Compound, Symmetry, System, Method, Result
monoclinic ordered Zr₀.₅Ti₀.₅Ge₀.₅Si₁.₅, #5, uniaxially strained by +1.2% along [001], DFT (LDA), "density of states within about 0.2 eV of the Fermi level 0.353 states/eV per atom; energy relative to the unstrained cell 2.016 meV/atom; uniaxial stress, positive in tension 3.459 GPa"
hexagonal GaRhZr, #187, -, vdW-DF-cx, energy of formation -0.76 eV/atom
orthorhombic Re₄Ta₃Si, #47, -, DFT-PBEsol, energy of formation -0.32 eV/atom
orthorhombic SnAlCuSc, #47, -, hybrid DFT (HSE06), energy of formation -0.40 eV/atom